With r2SCAN meta-GGA, we obtain for Cs2TlAlF6 in #225 a bandgap pressure coefficient αP of -32.6 meV/GPa, a calculated dE_g/d ln V of 1.41 eV, a calculated volume deformation potential of the minimum direct band gap of 0.54 eV and an inverse volume compressibility of 43.2 GPa.
Calculations on AuIrSe4 in P2/m with r2SCAN meta-GGA yield a bandgap pressure coefficient αP of -75.7 meV/GPa, a calculated dE_g/d ln V of 3.73 eV, a calculated volume deformation potential of the minimum direct band gap of 0.27 eV and an inverse volume compressibility of 49.2 GPa.
With r2SCAN meta-GGA, we obtain for Y2As4O9 in #2 a bandgap pressure coefficient αP of -17.7 meV/GPa, a calculated dE_g/d ln V of 0.62 eV, a calculated volume deformation potential of the minimum direct band gap of 2.72 eV and an inverse volume compressibility of 35.0 GPa.
With r2SCAN meta-GGA, we obtain for AlSbO4 in #109 a bandgap pressure coefficient αP of 45.0 meV/GPa, a calculated dE_g/d ln V of -9.87 eV, a calculated volume deformation potential of the minimum direct band gap of -9.87 eV and an inverse volume compressibility of 219 GPa.
With r2SCAN+rVV10, we obtain for Ca5SnTe6 in #12 a bandgap pressure coefficient αP of -82.2 meV/GPa, a calculated dE_g/d ln V of 3.48 eV, a calculated volume deformation potential of the minimum direct band gap of 3.11 eV and an inverse volume compressibility of 42.3 GPa.
With r2SCAN meta-GGA, we obtain for LiCu3TiSe4 in P-43m a bandgap pressure coefficient αP of 1.6 meV/GPa, a calculated dE_g/d ln V of -0.08 eV, a calculated volume deformation potential of the minimum direct band gap of -0.56 eV and an inverse volume compressibility of 49.1 GPa.
Calculations on GaAl2P3 in #9 with r2SCAN meta-GGA yield a bandgap pressure coefficient αP of -20.7 meV/GPa, a calculated dE_g/d ln V of 1.85 eV, a calculated volume deformation potential of the minimum direct band gap of 1.56 eV and an inverse volume compressibility of 89.5 GPa.
Calculations on Na3Cu(NO3)(P2O7)·3H2O in #11 with r2SCAN meta-GGA yield a bandgap pressure coefficient αP of 4.8 meV/GPa, a calculated dE_g/d ln V of -0.16 eV, a calculated volume deformation potential of the minimum direct band gap of -0.17 eV and an inverse volume compressibility of 32.4 GPa.
Calculations on MgZrNi2Sb2 in #122 with r2SCAN meta-GGA yield a bandgap pressure coefficient αP of -0.6 meV/GPa, a calculated dE_g/d ln V of 0.07 eV, a calculated volume deformation potential of the minimum direct band gap of 0.11 eV and an inverse volume compressibility of 112 GPa.
Calculations on Cu4CoGe2S7 in #5 with r2SCAN meta-GGA yield a bandgap pressure coefficient αP of -2.1 meV/GPa, a calculated dE_g/d ln V of 0.17 eV, a calculated volume deformation potential of the minimum direct band gap of 1.19 eV, a log-log slope of magnetic moment versus volume of 0.20 and an inverse volume compressibility of 83.4 GPa.
Calculations on Ca2BiO4 in #227 with r2SCAN meta-GGA yield a bandgap pressure coefficient αP of -4.0 meV/GPa, a calculated dE_g/d ln V of 0.43 eV, a calculated volume deformation potential of the minimum direct band gap of 0.66 eV, a log-log slope of magnetic moment versus volume of 0.29 and an inverse volume compressibility of 107 GPa.
Calculations on MgFeScO4 in #74 with r2SCAN+U yield a bandgap pressure coefficient αP of 7.3 meV/GPa, a calculated dE_g/d ln V of -1.27 eV, a calculated volume deformation potential of the minimum direct band gap of -1.27 eV, a log-log slope of magnetic moment versus volume of 0.04 and an inverse volume compressibility of 173 GPa.
With r2SCAN meta-GGA, we obtain for Ca3(BO3)2 in #58 a bandgap pressure coefficient αP of 48.8 meV/GPa, a calculated dE_g/d ln V of -4.95 eV, a calculated volume deformation potential of the minimum direct band gap of -4.95 eV and an inverse volume compressibility of 101 GPa.
Calculations on Ba2PN3 in #2 with r2SCAN meta-GGA yield a bandgap pressure coefficient αP of 7.3 meV/GPa, a calculated dE_g/d ln V of -0.58 eV, a calculated volume deformation potential of the minimum direct band gap of -0.24 eV and an inverse volume compressibility of 79.4 GPa.
Calculations on CrVO3 in R3c with r2SCAN+U yield a bandgap pressure coefficient αP of -5.2 meV/GPa, a calculated dE_g/d ln V of 1.19 eV, a calculated volume deformation potential of the minimum direct band gap of 1.08 eV, a log-log slope of magnetic moment versus volume of 0.32 and an inverse volume compressibility of 229 GPa.
With r2SCAN+rVV10, we obtain for CaAu2F12 in #5 a bandgap pressure coefficient αP of -69.9 meV/GPa, a calculated dE_g/d ln V of 1.38 eV, a calculated volume deformation potential of the minimum direct band gap of 1.56 eV and an inverse volume compressibility of 19.7 GPa.